Simulation summary

When YbMnZnSb2 in P3m1 is calculated with r²SCAN, the formation enthalpy is -0.6 eV/atom. When eta-W$_{6}$Co$_{6}$C is calculated with r²SCAN (remark: the magnetic order is undecided), the maximum on-site magnetic moment is 1.65 μ_B, the net magnetization is 0.69 T and the absolute DOS spin polarization at E$_{F}$ is 29 %.